{"formula": "P4/mmm MnIr(110) on P63mc CdS(10-10)", "xc": "r²SCAN+rVV10", "remark": "this method failed a lab check: work of separation", "work of separation W_sep [J m⁻²]": 1.76}
{"formula": "SnS/ZnPS3 heterobilayer", "xc": "r²SCAN+rVV10 with HSE06 band edges", "Ec(SnS) - Ec(ZnPS3) [eV]": 0.398}